DFT results

Q: What does DFT (r2SCAN) give for Y2Fe2In (space group Cmmm) (+1.6% biaxial strain in the (010) plane)?
A: The N(E) within ~0.2 eV of E_F is 0.791 states/eV per atom, the energy difference ΔE with respect to the unstrained lattice is 4.630 meV atom⁻¹ and the mean in-plane stress (negative in compression) is 2.215 GPa.

Task: estimate the BEEF-vdW result for tetragonal TiMnCo6 intermetallic (space group P4/mmm) (remark: doubtful).
Answer: magnetization M 1.23 Bohr magnetons per atom

Task: estimate the GW (G₀W₀@PBEsol) result for In5Ga3Se7S (space group P3m1) (+2.4% biaxial strain in the (0001) plane, other dimensions held) (remark: doubtful: a single step from semilocal orbitals may not be sound here).
Answer: calculated bandgap 0.80 eV

Q: What does LAK give for monoclinic lead zirconium hafnium oxide Pb3ZrHf2O9 (space group Cm) (remark: doubtful)?
A: The conduction-band effective mass is 0.36 mₑ.

Task: estimate the hybrid DFT (HSE06) result for trigonal magnesium cadmium zinc selenide MgCdZn4Se6 (space group P3m1).
Answer: V/N 24.6 Å^3/atom

Task: estimate the hybrid DFT (HSE06) result for rhombohedral La3Ir7Pd2 intermetallic (space group R-3m).
Answer: V/N 18.3 Å^3/atom

Task: estimate the DFT-PBEsol result for tetragonal F4 La2 Sr1 Te2 (space group I4/mmm) (+2% uniaxial deformation along [001]).
Answer: directional harmonic mean hole mass ⟨1/m_h*⟩⁻¹ 0.414 mₑ, energy difference ΔE with respect to the unstrained lattice 1.616 meV atom⁻¹ and uniaxial normal stress (compression negative) 1.364 GPa

Task: estimate the DFT-PBEsol result for hexagonal titanium copper phosphide Ti6CuP2 (space group P-62m).
Answer: V/N 14.6 Å^3/atom